gaseous MoO(OH) (name: hydroxooxomolybdenum) was studied in ωB97X-D3(BJ), where its shortest distance from the central molybdenum atom to a ligand oxygen atom equals 1.672 Å, its maximum Mo–O distance (central atom to ligand) equals 1.892 Å and its θ_O-Mo-O equals 142 °.
Within HSE06, tetragonal (P42/nmc) Hf0.5Zr0.5O2 with Pb on 9.38% of the cation sites and compensating vacancies on 4.69% of the O sites (stress-free, one quasi-random Zr15Hf14Pb3O61 cell) (remark: not checked against measurements; the tetragonal cell is distorted, and is tetragonal only on average) is found to have a theoretical VBM–CBM gap (counting any defect levels) of 4.38 eV.
Within transition-state theory on ωB97M-V//r2SCAN+rVV10, the reaction O-H* + SiH3(nBu) → O-SiH2(nBu)* + H2 (SiH3(nBu) = butylsilane) on amorphous SiO₂ film surface with an areal OH density of 4.1/nm² (1.45 nm² periodic slab, gas held at 10 Pa) (remark: not checked against measurements; one patch of a glass that a learned potential made; the slab has a lower form) is found to have a log10 of the first-order rate constant for desorption of the gaseous product in s⁻¹ at 250 °C of 12.3.
the gas-phase reaction In(acac)3 + H2O → In(OH)(acac)2 + Hacac (acac: acetylacetonato) was studied in r2SCAN-D4//PBE0-D3(BJ) (remark: not checked against measurements), where its enthalpy of reaction at 298 K equals 81.4 kJ/mol.
Within r2SCAN ΔSCF on r2SCAN+rVV10 geometries, a surface Ti atom (bonded to 3 O, and to Cl of the adsorbate; 0.6 Å above the adsorbate-free surface's top heavy atom) beside adsorbed atomic Cl on (111) surface of TiN with a full oxygen overlayer where the next nitrogen layer would lie and hydrogen on every third oxygen atom (surface coverage 1.08 nm⁻²) (remark: its lab check passed, but had no case like this; an idealized termination; a bond of the surface opens) is found to have a Ti 2p3/2 core-level shift with respect to the substrate line of 0.98 eV, an initial-state contribution to the Ti 2p3/2 core-level shift relative to the substrate peak of 1.40 eV and a final-state (screening) contribution to the Ti 2p3/2 binding energy shift from the substrate line of -0.42 eV.
Within r2SCAN, a Ga atom (bonded to 4 O at 1.80 to 1.93 Å) in a-InGaZnO₄ (low density, 5.53 g/cc) (defect-free, melt-quenched sample 6) (remark: such values missed their lab check; a learned potential made the glass) is found to have a NQCC C_Q for Ga-71 of 23.2 MHz and an EFG tensor asymmetry of 0.48.
A C atom (in C2H3O2; bonded to 2 O and C, and to La of the surface) of reacted acetic acid (split into C2H3O2 (on La) and H (on O)) on bare hexagonal La2O3(0001) (coverage 0.83 per nm²) was studied in r2SCAN on r2SCAN+rVV10 geometries (remark: other products may be lower), where its Bader atomic charge q(C) in the electronic ground state equals 1.64 e.
Within r2SCAN, the point defect Tiᵢ in ScAl₇N₈ in Cm, monoclinic (alloy with ordered site occupancies) is found to have a titanium Bader net charge at a total defect charge of +4 of 1.98 e, a titanium Bader net charge at a total defect charge of +3 of 1.65 e, a titanium Bader net charge at a total defect charge of +2 of 1.30 e, a titanium Bader net charge at a total defect charge of +1 of 0.90 e, a titanium Bader net charge at a total defect charge of -1 of 0.83 e and a titanium Bader net charge at a total defect charge of -3 of 0.52 e.
free-standing 1T-HfSe₂ monolayer with C at the Se site was studied in rev-vdW-DF2, where its stable defect charge q (E_F = midgap) equals -1 e.
The band of the umbrella of SiH3 bonded to Si (2 modes per cell) at the reacting site after the step Si2H6(g) → SiH3* + SiH3* (at the two atoms of one dimer (bare Si and bare Si)) on Si₀.₂₅Ge₀.₇₅(001)-2×1:H (termination intact outside the reaction site) (simulation cell of 2.5 nm²) was studied in r2SCAN+rVV10 (remark: the product may have lower forms), where its intensity-weighted centroid of the harmonic frequencies equals 856 cm^-1 and its ν̃_harm with H replaced by ²H equals 638 cm^-1.
a shorted Hf₀.₅Zr₀.₅O₂ FeCAP (Pca21 phase, (001) orientation) with RuAl(110) on both sides (single-domain ordered-alloy film of 8 cation layers, abrupt interfaces, CsCl-type RuAl coherently strained to the film, cubic fluorite as the polarization reference) was studied in LDA on r2SCAN+rVV10 geometries (remark: not checked against measurements), where its out-of-plane electric field E_film (negative if opposed to the polarization P) equals -0.7 MV/cm.
Within r2SCAN+rVV10, a 4-atom Pt cluster on Co(0001) (lowest form found, unreacted with the surface) (remark: this method missed its lab check; a larger cell may hold a lower, longer shape; a cluster changed between flat and heaped in this method) is found to have a per-atom dissociation energy of the supported cluster into isolated adatoms of 0.38 eV, a detachment energy of one atom to an isolated adatom of 0.45 eV, an E_form per atom (vs. bulk metal) of 0.36 eV, a binding energy per atom relative to free atoms (positive = bound) of 5.75 eV and a binding energy relative to separate adsorbed clusters of 2 and 2 atoms (positive if bound) of 0.79 eV.